formula	symmetry	system	theory	remark	result	experiment
Co4Pd	Immm	-	DFT (PBEsol)	-	near-Fermi-level density of states (DOS, window half-width ≈ 0.2 eV) 1.111 states/eV per atom; spin polarization near the Fermi level -73.09 %; maximum spin magnetic moment on a single atom 1.823 μ_B	-
α-iron	-	-	optB86b-vdW	-	near-Fermi-level density of states (DOS, window half-width ≈ 0.2 eV) 0.974 states/eV per atom; ⟨vF⟩ 4.074 10⁵ m/s; spin polarization near the Fermi level 44.45 %; VRH shear modulus G 94.02 GPa; Hill Young's modulus EH 244.5 GPa; elastic tensor component C11 298.1 GPa	shear modulus = 82 GPa (α, 293 K), Young's modulus = 197 GPa (298 K), C11 = 237 GPa (α, single crystal)
Zr2Au2In	P4/mbm	-	DFT (PBEsol)	-	near-Fermi-level density of states (DOS, window half-width ≈ 0.2 eV) 0.619 states/eV per atom	-
TiPbCSn	P3m1	-	DFT (PBEsol)	-	near-Fermi-level density of states (DOS, window half-width ≈ 0.2 eV) 0.684 states/eV per atom; spin polarization near the Fermi level 5.37 %; maximum spin magnetic moment on a single atom 1.264 μ_B	-
Ti2Nb3Mo3	Pmm2	+2.4% biaxial strain in the (010) plane	DFT (PBE)	-	near-Fermi-level density of states (DOS, window half-width ≈ 0.2 eV) 1.340 states/eV per atom; strain-induced change in total energy 10.84 meV per atom; mean biaxial stress (tension positive) 3.710 GPa	-
SnSi2CGe2	I-4m2	-	DFT-LDA	doubtful	near-Fermi-level density of states (DOS, window half-width ≈ 0.2 eV) 0.324 states/eV per atom	-
CsLaTi2Se6	P-6m2	-	r2SCAN meta-GGA	-	near-Fermi-level density of states (DOS, window half-width ≈ 0.2 eV) 0.322 states/eV per atom	-
BiI	Pm-3m	-	r2SCAN+D3(BJ)	doubtful	near-Fermi-level density of states (DOS, window half-width ≈ 0.2 eV) 0.790 states/eV per atom	-
calcite-type FeBO3	R-3c	-	DFT (PBEsol)	not the ground state; doubtful	near-Fermi-level density of states (DOS, window half-width ≈ 0.2 eV) 0.655 states/eV per atom; spin polarization near the Fermi level -29.01 %; maximum spin magnetic moment on a single atom 3.851 μ_B	ordered moment = 4.7 μB (for Fe, 77 K)
ZrTaNb2N4	P3m1	(0001)-plane biaxial strain: -2.4%	DFT (PBE)	-	near-Fermi-level density of states (DOS, window half-width ≈ 0.2 eV) 0.194 states/eV per atom	-
TeMoO6	P4/mmm	at 2.5 GPa	TPSS	-	near-Fermi-level density of states (DOS, window half-width ≈ 0.2 eV) 0.058 states/eV per atom	-
Ta5Nb	P2/m	(001)-plane biaxial strain: +1%	DFT (PBEsol)	-	near-Fermi-level density of states (DOS, window half-width ≈ 0.2 eV) 1.323 states/eV per atom; strain-induced change in total energy 3.053 meV per atom; mean biaxial stress (tension positive) 2.620 GPa	-
SnGe3	R3m	-1.5% uniaxial strain along [11-20], other dimensions held	DFT-LDA	-	near-Fermi-level density of states (DOS, window half-width ≈ 0.2 eV) 0.038 states/eV per atom; strain-induced change in total energy 2.139 meV per atom; applied uniaxial stress (σ > 0 for tension) -1.874 GPa	-
Ni3Cu3Sn2	R3m	at a pressure of 20 GPa	r2SCAN+SOC	-	near-Fermi-level density of states (DOS, window half-width ≈ 0.2 eV) 0.382 states/eV per atom	-
PtNiGeSi	Pmn2_1	(100)-plane biaxial strain: +0.8%	SCAN	-	near-Fermi-level density of states (DOS, window half-width ≈ 0.2 eV) 0.304 states/eV per atom	-
Nb5CN4	R-3m	-	WC	-	near-Fermi-level density of states (DOS, window half-width ≈ 0.2 eV) 0.419 states/eV per atom	-
Ag2CoAl	P3m1	at a pressure of 2.5 GPa	LAK	-	near-Fermi-level density of states (DOS, window half-width ≈ 0.2 eV) 0.356 states/eV per atom; spin polarization near the Fermi level -24.43 %; maximum spin magnetic moment on a single atom 1.782 μ_B	-
CaIn	Pm-3m	uniaxially strained by +2% along [111]	LAK	-	near-Fermi-level density of states (DOS, window half-width ≈ 0.2 eV) 0.434 states/eV per atom; ⟨vF⟩ 9.789 10⁵ m/s	-
Cu2CdSnO4	P-3m1	-	WC	-	near-Fermi-level density of states (DOS, window half-width ≈ 0.2 eV) 0.556 states/eV per atom; maximum spin magnetic moment on a single atom 0.000 μ_B	-
Nb2CN	Imm2	+1.5% biaxial strain in the (010) plane	r2SCAN meta-GGA	-	near-Fermi-level density of states (DOS, window half-width ≈ 0.2 eV) 0.533 states/eV per atom; ⟨vF⟩ 3.393 10⁵ m/s; strain-induced change in total energy 10.37 meV per atom; mean biaxial stress (tension positive) 9.663 GPa	-
HfRuCoNi	F-43m	lattice parameters set to TiRuCoNi values	PBE+rVV10L	-	near-Fermi-level density of states (DOS, window half-width ≈ 0.2 eV) 0.715 states/eV per atom; ⟨vF⟩ 2.015 10⁵ m/s; spin polarization near the Fermi level -53.49 %; maximum spin magnetic moment on a single atom 1.713 μ_B	-
ScTaSe2Te2	P3m1	uniaxially strained by +1% along [11-20]	PBE+D3(BJ)	doubtful: the k-mesh, or the interpolation on it, may be too coarse	near-Fermi-level density of states (DOS, window half-width ≈ 0.2 eV) 0.645 states/eV per atom	-
ordered TiS0.5SeTe0.5	P3m1	(0001)-plane biaxial strain: +1.5%	rev-vdW-DF2	doubtful	near-Fermi-level density of states (DOS, window half-width ≈ 0.2 eV) 0.533 states/eV per atom	-
Ba2TiNbO6	P4/mmm	lattice parameters set to Ba2HfNbO6 values	DFT (PBEsol)	-	near-Fermi-level density of states (DOS, window half-width ≈ 0.2 eV) 0.224 states/eV per atom	-